Ni$_2$V$_2$O$_7$ in P2$_1$/c, neutral O vacancy / r2SCAN+U / vacancy-induced change in total magnetic moment: 2 μB
ordered Ga$_{0.2}$Al$_{0.8}$Sb in R3m / r2SCAN+rVV10 / E$_b$ (hydrogenic donor): 10.5 meV / orbit radius of a donor electron in the hydrogenic model: 54.7 Å / static dielectric constant for point-charge screening: 12.3
Ti$_2$C in Fd-3m / r²SCAN / bulk modulus B: 148 GPa
AgCu2PS4 in Pmn21 / an optimally tuned hybrid (PBE-based) / short-range HFX fraction α$_{SR}$ (tuned): 26.3 % / spread of the WF selected for tuning: 1.01 Å²
Ba$_5$Pd$_2$ in C2/c, (310) surface plane / r²SCAN / surface energy γ: 0.39 J/m^2
BaCa$_2$Ti$_2$O$_7$ in I4/mmm, (001) surface plane / r²SCAN / surface energy γ: 0.94 J/m^2
Fe$_3$Al$_2$Si$_4$ in Cmcm, (150) surface plane, spin polarisation off / r²SCAN / surface energy γ: 1.98 J/m^2
chalcopyrite MgSiN$_2$ in I-42d / r2SCAN+U, scaled to measurement / photoluminescence (PL) emission energy of divalent manganese from r2SCAN with a Hubbard U correction: 1.99 eV
SrGeO3 in P-1 / r²SCAN / crystallographic density D$_x$: 4.59 g cm⁻³ / energy above the convex hull of competing phases: -40 meV per atom / crystal binding energy relative to isolated atoms: 5.36 eV per atom [experiment: density = 4.47 g/cm³ (triclinic, direct density measurement)]
Ta$_2$V$_3$Ge in P6$_3$/mmc, (10-10) surface plane / the study of a molecule's splitting in DFT (r2SCAN, on a path from the gas that only a learned potential relaxed) (remark: on (10−10)) / energy barrier for dissociating gaseous H$_2$ on the surface (r²SCAN): 0 eV
Y5AuTe4 in I4/m, (3 1 0) slab / r²SCAN / WF: 3.17 eV
Gd$_2$In$_3$Sn$_3$ in Pmmm / r2SCAN+rVV10 / net spin moment: 0.00 μB per atom